Computed values

With r²SCAN+rVV10, we obtain for PdAuSn₈ (C222, #21) (remark: doubtful: it includes the strain energy of another functional's geometry) a formation energy of -0.10 eV/atom.